DFT results

compound  space group  case  method  remark  E_form [eV]
Sn2S2SeTe  P3m1  neutral Sn vacancy (next to 3 Se and 3 Te), under -0.75% of biaxial strain in the (0001) plane (on the ordered crystal's own axes), 24-atom cell, from the pure elements  optB88-vdW  doubtful: it includes the strain energy of another functional's geometry  1.4
Ga2AlP3  P3m1  neutral phosphorus monovacancy (V_P) (site 4 of 6), 36-atom host supercell, chemical potentials taken from the elemental phases  PET-OMat-S (machine-learned potential)  -  3.1